Computed values

Compound & Space group & System & Method & Remark & Harmonic mean of the directional hole effective masses [m₀] \\
\hline
SnGe4Te5 & Cm & +2.4% biaxial strain in the (001) plane & r²SCAN & doubtful: the k-points may have missed a band edge, or a crossing of bands & 0.112 \\